First-principles data

OFR2 gives VC (P-6m2) a mean density of states in a window of roughly ±0.2 eV centred on E<sub>F</sub> of 0.483 states/eV per atom, a Fermi-surface average of v<sub>F</sub> of 3.216 10⁵ m/s, a spin polarization near E<sub>F</sub> of -4.81 % and a maximum atom-resolved spin moment of 0.681 μ_B. r2SCAN predicts that Ca<sub>4</sub>Mg<sub>2</sub>As<sub>2</sub>BiSb (Cm) (+1% [001] uniaxial strain) has a maximum distance from Bi to its first-shell neighbors of 3.306 angstrom. MN12-SX gives Ca<sub>2</sub>Al<sub>2</sub>Te<sub>5</sub> (P-3m1) a conduction-band effective mass of 0.20 m_e. PBEsol+SOC gives MnRe<sub>2</sub>O<sub>8</sub> (manganese perrhenate) (P-3m1) (+1.5% (0001) biaxial strain) (remark: not the ground state) a net spin moment of 0.45 Bohr magnetons per atom. r2SCAN gives La<sub>3</sub>In<sub>2</sub>Ga (P-3m1) (-0.8% (11-20) biaxial strain) a strain perpendicular to the (11-20) plane of 0.513 %. r2SCAN+rVV10 predicts that TiSn<sub>3</sub>S<sub>7</sub>Te (P3m1) has a mean density of states in a window of roughly ±0.4 eV centred on E<sub>F</sub> of 0.267 states/eV per atom. MACE-MPA-0 (machine-learned potential) gives WIr<sub>5</sub>Pd<sub>2</sub> (Fmmm) a lowest zone-centre optic mode frequency (negative when imaginary) of 94.49 1/cm. vdW-DF3-opt1 gives CrCoTe (Cmcm) (at a pressure of 4 GPa) a volume per atom of 16.7 Å³ per atom.